Calculated properties

Q: What does r2SCAN give for Rb3NpO4(OH)2·H2O (P21/c)?
A: The elastic constant (C44) is 9.9 GPa, the elastic constant (C55) is 9.3 GPa, the elastic constant (C66) is 11.6 GPa, the elastic constant (C15) is -0.7 GPa, the elastic constant (C25) is 1.1 GPa and the elastic constant (C35) is 1.9 GPa.

Q: What does r2SCAN+rVV10 give for cis-PtN2H6Cl2?
A: The elastic constant (C45) is 0.9 GPa, the elastic constant (C46) is -0.2 GPa and the elastic constant (C56) is -0.8 GPa.

Task: estimate the r2SCAN result for InAg4F7 (P-1).
Answer: elastic constant (C44) 7.1 GPa, elastic constant (C55) 25.6 GPa, elastic constant (C66) 5.2 GPa, elastic constant (C14) -0.8 GPa, elastic constant (C15) 27.0 GPa and elastic constant (C16) -1.1 GPa

Task: estimate the r2SCAN result for Tm2OS2 (P21/c).
Answer: elastic constant (C46) -0.7 GPa

Q: What does r2SCAN+rVV10 give for Ba4Fe3Se10 (P21/c)?
A: The elastic constant (C46) is 0.0 GPa.

Q: What does r2SCAN give for Au4MgY2Ca (R-3m)?
A: The elastic constant (C11) is 121 GPa, the elastic constant (C12) is 65.5 GPa, the elastic constant (C13) is 60.7 GPa, the elastic constant (C33) is 125 GPa, the elastic constant (C44) is 15.9 GPa and the elastic constant (C14) is 3.5 GPa.

Q: What does r2SCAN give for AlZr4Sc3 (Immm)?
A: The elastic constant (C11) is 131 GPa, the elastic constant (C12) is 56.7 GPa, the elastic constant (C13) is 56.0 GPa, the elastic constant (C22) is 142 GPa, the elastic constant (C23) is 29.6 GPa and the elastic constant (C33) is 154 GPa.

Q: What does r2SCAN give for Cu3YS3 (P-31m)?
A: The elastic constant (C11) is 151 GPa, the elastic constant (C12) is 59.4 GPa, the elastic constant (C13) is 51.1 GPa, the elastic constant (C33) is 155 GPa, the elastic constant (C44) is 29.4 GPa and the elastic constant (C15) is -9.2 GPa.

Q: What does r2SCAN give for CrRh5Ir2 (I4/mmm)?
A: The elastic constant (C11) is 451 GPa, the elastic constant (C12) is 191 GPa, the elastic constant (C13) is 186 GPa, the elastic constant (C33) is 434 GPa, the elastic constant (C44) is 204 GPa and the elastic constant (C66) is 210 GPa.

Task: estimate the r2SCAN+rVV10 result for As2TeSe6 (C2/m).
Answer: elastic constant (C44) 13.5 GPa, elastic constant (C55) 22.7 GPa, elastic constant (C66) 23.6 GPa, elastic constant (C15) 8.5 GPa, elastic constant (C25) 9.4 GPa and elastic constant (C35) 17.7 GPa

Task: estimate the r2SCAN result for Ca2ZrTiGe2O10 (P-1).
Answer: elastic constant (C45) 13.0 GPa, elastic constant (C46) 8.7 GPa and elastic constant (C56) 9.4 GPa

Q: What does r2SCAN give for Mo4Co2C (Fd-3m)?
A: The elastic constant (C11) is 479 GPa, the elastic constant (C12) is 188 GPa and the elastic constant (C44) is 129 GPa.

Task: estimate the r2SCAN result for Ag2P2O7 (C2/c).
Answer: elastic constant (C44) 45.2 GPa, elastic constant (C55) 37.7 GPa, elastic constant (C66) 23.1 GPa, elastic constant (C15) -9.0 GPa, elastic constant (C25) 14.4 GPa and elastic constant (C35) 14.5 GPa

Task: estimate the r2SCAN result for SnIn2CaO6 (R3).
Answer: elastic constant (C15) 8.9 GPa

Task: estimate the r2SCAN+rVV10 result for C8H8FNO (Cc).
Answer: elastic constant (C11) 16.5 GPa, elastic constant (C12) 14.9 GPa, elastic constant (C13) 5.8 GPa, elastic constant (C22) 21.5 GPa, elastic constant (C23) 5.9 GPa and elastic constant (C33) 33.3 GPa

Task: estimate the r2SCAN+rVV10 result for SrCuTaS4 (P21/m).
Answer: elastic constant (C11) 104 GPa, elastic constant (C12) 17.1 GPa, elastic constant (C13) 30.4 GPa, elastic constant (C22) 14.8 GPa, elastic constant (C23) 17.7 GPa and elastic constant (C33) 68.9 GPa

Q: What does r2SCAN give for RuCoMnGe (F-43m)?
A: The elastic constant (C11) is 275 GPa, the elastic constant (C12) is 157 GPa and the elastic constant (C44) is 124 GPa.

Q: What does r2SCAN give for HfTiIr (Imma)?
A: The elastic constant (C11) is 251 GPa, the elastic constant (C12) is 90.8 GPa, the elastic constant (C13) is 178 GPa, the elastic constant (C22) is 412 GPa, the elastic constant (C23) is 124 GPa and the elastic constant (C33) is 319 GPa.

Q: What does r2SCAN+rVV10 give for C10H15Cl (P-1)?
A: The elastic constant (C44) is 7.1 GPa, the elastic constant (C55) is 4.1 GPa, the elastic constant (C66) is 3.7 GPa, the elastic constant (C14) is 0.1 GPa, the elastic constant (C15) is -0.5 GPa and the elastic constant (C16) is 0.2 GPa.

Task: estimate the r2SCAN result for V5W5Cr2 (C2/m).
Answer: elastic constant (C11) 424 GPa, elastic constant (C12) 173 GPa, elastic constant (C13) 168 GPa, elastic constant (C22) 372 GPa, elastic constant (C23) 224 GPa and elastic constant (C33) 375 GPa

Task: estimate the r2SCAN result for ZnIrMg2Sr (P4/mmm).
Answer: elastic constant (C11) 137 GPa, elastic constant (C12) 10.5 GPa, elastic constant (C13) 22.1 GPa, elastic constant (C33) 154 GPa, elastic constant (C44) 7.9 GPa and elastic constant (C66) 1.9 GPa

Task: estimate the r2SCAN result for Ru2ZnSr3O9 (P-3m1).
Answer: elastic constant (C11) 268 GPa, elastic constant (C12) 110 GPa, elastic constant (C13) 107 GPa, elastic constant (C33) 271 GPa, elastic constant (C44) 73.5 GPa and elastic constant (C14) 4.5 GPa

Task: estimate the r2SCAN+rVV10 result for CdMgK2Sb2 (P-4m2).
Answer: elastic constant (C11) 61.3 GPa, elastic constant (C12) 9.1 GPa, elastic constant (C13) 15.6 GPa, elastic constant (C33) 42.3 GPa, elastic constant (C44) 11.3 GPa and elastic constant (C66) 19.3 GPa

Task: estimate the r2SCAN+rVV10 result for C6H6LaNO8S (P-1).
Answer: elastic constant (C45) -4.9 GPa, elastic constant (C46) 0.9 GPa and elastic constant (C56) 0.3 GPa